DFT results

r2SCAN+D4 run on KRb₃Ag₂Sb₂ (space group Pm) finished: mean clamped-ion dielectric constant = 6.149, isotropically averaged refractive index n(λ → ∞) = 2.480